Calculated properties

With HSE06, we obtain for Na at the Ga position in zinc-blende GaP a d_min(Na–P), q = +1 of 2.68 Å, a Na displacement from the ideal lattice site, charge state +1 of 0.75 Å, a d_min(Na–P), q = 0 of 2.58 Å, a Na displacement from the ideal lattice site, charge state 0 of 0.40 Å, a d_min(Na–P), q = -1 of 2.53 Å and a Na displacement from the ideal lattice site, charge state -1 of 0.36 Å.